Within DFT-r2SCAN, a neutral Ag-on-Ru antisite in RuAgCuO4 (Imma) (28-atom cell, from the pure elements) (remark: doubtful) is found to have a formation energy of 3.81 eV. Within DFT-r2SCAN, the YC (010) surface (C2/m, no. 12) (5.2 Å thin film) is found to have a surface energy of 1.45 J/m2. K2IrBr6 (C2/m) was studied in DFT-HSE06, where its net magnetic moment equals 0.11 μB/atom. the Cs$_4$RhO$_4$ (100) surface (I4/m, no. 87) (12.9 Å thin film) was studied in DFT-PBEsol (remark: not the ground state), where its ionization energy equals 1.78 eV. Within AM05, CoNiGe2 (Pmn21) is found to have a density of states within about 0.2 eV of the Fermi level of 0.378 states/eV per atom. A neutral S-on-Pd antisite (6-fold site) in Pd3S4 (Fd-3m) (56-atom cell) was studied in DFT-HSE06, where its density of states within about 0.4 eV of the Fermi level equals 0.257 states/eV per atom. A (010) slab of Fe$_2$P$_2$O$_7$ (thickness of about 12 Å, with substitution of the outermost Fe by Co) was studied in DFT-HSE06, where its largest spin moment on one atom equals 3.554 μB. Within PBEsol+DMFT, the (110) surface of VIrCoAl (F-43m) (8.3 Å film) is found to have a largest lasting moment of a d shell in the paramagnet of 0.644 μB, a largest instantaneous moment of a d shell of 1.963 μB and a mass enhancement of the quasiparticles of 1.737. A substitutional gold impurity at the copper site ($\mathrm{Au_{Cu}}$) in HfCu$_4$Al (F$\bar{4}$3m, no. 216) (1 out of 16) was studied in DFT-HSE06, where its substitution energy equals -0.15 eV. the Ca$_3$Ga$_4$Al$_2$ (010) surface (C2/m, no. 12) (8.8 Å thin film) was studied in HSEsol, where its work function equals 3.88 eV. Neutral nitrogen at an interstitial site ($\mathrm{N_{i}}$) in Ti$_6$VSb$_2$ (P$\bar{6}$2m, no. 189) (cell size N$_{atoms}$ = 27) was studied in DFT-HSE06, where its density of states within about 0.4 eV of the Fermi level equals 0.611 states/eV per atom. Within DFT-PBEsol, a (101) slab of Nb$_2$Pt (~12 Å thick) is found to have a lattice constant a of 5.179 Å, a lattice constant b of 5.179 Å, a mean distance to the nearest neighbour of 2.623 Å and a height between the outermost atoms of 10.29 Å.